GGA-PBEsol gives a (001) slab of Co2CuAl in C2/c, no. 15 (t_film = 4.1 Å) a mean distance to the nearest neighbour of 2.396 Å, a distance between the film's outermost nuclei of 2.447 Å and a shortest distance between two atoms of 2.299 Å.